{"compound": "MgPd3Ga2", "space_group": "P4/mmm, No. 123", "method": "r²SCAN", "atomic volume [Å^3/atom]": 15.0}
{"compound": "La2Rh4Sb3", "space_group": "Cmce", "method": "r²SCAN", "atomic volume [Å^3/atom]": 20.6}
{"compound": "YZrRuIr", "space_group": "F-43m, No. 216", "method": "r²SCAN", "atomic volume [Å^3/atom]": 18.5}
{"compound": "Li3Ca2PaS6", "space_group": "C2/m, No. 12", "method": "r²SCAN", "atomic volume [Å^3/atom]": 20.9}
{"compound": "C17H15BrO3", "space_group": "P-1", "method": "r2SCAN+rVV10", "atomic volume [Å^3/atom]": 9.6}
{"compound": "RbHgTlTe", "space_group": "F-43m, No. 216", "method": "r2SCAN+rVV10", "atomic volume [Å^3/atom]": 34.6}
{"compound": "GdYBiO2", "space_group": "I4mm", "method": "r²SCAN", "atomic volume [Å^3/atom]": 20.5}
{"compound": "HfZr2Ru3", "space_group": "P-3m1", "method": "r²SCAN", "atomic volume [Å^3/atom]": 17.1}
{"compound": "YNi2Ga", "space_group": "Pmma, No. 51", "method": "r²SCAN", "atomic volume [Å^3/atom]": 16.0}
{"compound": "TaWB3", "space_group": "Cmcm, No. 63", "method": "r²SCAN", "atomic volume [Å^3/atom]": 9.6}
{"compound": "Rb2NpBr6", "space_group": "P4/mnc, No. 128", "method": "r2SCAN+U", "atomic volume [Å^3/atom]": 37.3}
{"compound": "La2Pd4Ge3As", "space_group": "P4mm, No. 99", "method": "r²SCAN", "atomic volume [Å^3/atom]": 19.5}